[ωB97X-D3(BJ)] product complex of the gas-phase protolysis ScCp2Cl + HI → ScCp2I + HCl, singlet: Sc-Cl distance (bond that the reaction breaks) = 2.80 Å, Sc-Cl Mayer bond order (bond that the reaction breaks) = 0.40, H-I distance (bond that the reaction breaks) = 2.34 Å, H-I Mayer bond order (bond that the reaction breaks) = 0.17, Sc-I distance (bond that the reaction forms) = 2.82 Å, Sc-I Mayer bond order (bond that the reaction forms) = 0.79